Simulation summary

At the DFT-PBEsol level, MgGeNP (P3m1, No. 156) (+1% uniaxial strain along [11-20]) shows an electron band mass of 0.29 m_0.